First-principles data

Compound  Method  W–F bond distance (reacting bond, first reactant) [Å]  MBO of the reacting W–F bond in reactant 1  Hirshfeld atomic charge on tungsten in reactant 1 [e]
insertion reaction WF$_{6}$ + SiHCl → W(SiHClF)F$_{5}$ in the gas phase  ωB97X-D3(BJ)  1.84  1.09  0.99